Calculated properties

HSE06 hybrid DFT gives RbNaInBr₃ [P2₁/m, #11] a calculated band gap of 3.70 eV.
r2SCAN+U gives Tl₂Nb₆VCl₁₈ [R3̄, #148] a hole effective mass in the ab plane of 1.4 m₀ and a mh* along c of 0.82 m₀.
r2SCAN meta-GGA gives Rb₂AgCl₂F₂ [I4/mmm, #139] an interband contribution to ε2 at 0.5 eV of 2.3, an interband contribution to ε2 at 0.75 eV of 2.8, an interband contribution to ε2 at 1 eV of 1.4, an interband contribution to ε2 at 1.25 eV of 0.57, an interband contribution to ε2 at 1.5 eV of 0.46 and an interband contribution to ε2 at 2 eV of 1.1.
r2SCAN meta-GGA predicts that Ni₅GaB₂ [Immm, #71] has an optical dielectric constant (real part, 633 nm) of -6.4 and an imaginary relative permittivity (2nk) at 633 nm of 16.
r2SCAN+rVV10 predicts that Cs₂KNp₂S₇ [I4/mmm, #139] has a Np 6d projected DOS at the Fermi level (states/eV per Np atom) of 0.025, a Np 5f projected DOS at the Fermi level (states/eV per Np atom) of 0.65 and a S 3p projected DOS at the Fermi level (states/eV per S atom) of 0.10.
r2SCAN+rVV10 gives Rb₂LiPbBr₅ [Cmc2₁, #36] an energy separation between the two highest valence bands of 0.00 eV.
r2SCAN meta-GGA predicts that CrTh3N6 [Cmc21] has an average Bader volume per Cr atom of 8.0 Å3, an average Bader volume per Th atom of 18.8 Å3 and an average Bader volume per N atom of 15.1 Å3.
r2SCAN meta-GGA gives In₃Ga₂Sn₂ [C2/m, #12] a V/N of 24.9 Å³ per atom.
r2SCAN + SOC gives InGa₂As₃ [Cc, #9] a SOC-corrected r2SCAN band gap of 0.56 eV.
r2SCAN meta-GGA predicts that MoNiRh2 [Pmmn] has a magnitude of the Ni quadrupole coupling constant of 10.7 MHz, a Ni NQR frequency ν_NQR (highest line) of 5.91 MHz, an EFG Vzz (Rh) of -3.08 ×10²¹ V/m² and an EFG asymmetry parameter η at the Rh site of 0.03.
r2SCAN meta-GGA predicts that TaNbP [Pnma, #62] has a formation enthalpy of -0.82 eV atom⁻¹.
r2SCAN meta-GGA gives V-phase Nb₄Ni₄Si₇ an optical dielectric constant (real part, 633 nm) of 2.4 and an imaginary relative permittivity (2nk) at 633 nm of 21.
r2SCAN+rVV10 predicts that Cs₂Zn₃S₄ [Ibam, #72] has a DOS effective mass md* of the conduction band of 0.49 m₀, a conduction-band effective DOS at 300 K of 8.5e+18 cm⁻³, an energy separation to the next conduction band of 0.18 eV, an effective mass of holes of 2.0 m₀, a DOS effective mass m*_DOS (holes) of 2.6 m₀ and a valence band effective density of states Nv at 300 K of 1.1e+20 cm⁻³.
r2SCAN meta-GGA predicts that KBeMnS3 [Cmcm] has an EFG Vzz (K) of -1.92 ×10²¹ V/m², an EFG asymmetry parameter η at the K site of 0.32, a magnitude of the K quadrupole coupling constant of 2.79 MHz, a K NQR frequency ν_NQR (highest line) of 1.42 MHz, an EFG Vzz (Be) of -0.087 ×10²¹ V/m² and an EFG asymmetry parameter η at the Be site of 0.02.
r2SCAN+U gives Ca₂Fe₂O₇ [Fd3̄m, #227] a Fe magnetic moment of 3.03 Bohr magnetons.
r2SCAN meta-GGA predicts that hexagonal BaTiS3 [P63/mmc] has an optical dielectric constant (real part, 633 nm) of 9.1 and an imaginary relative permittivity (2nk) at 633 nm of 7.7.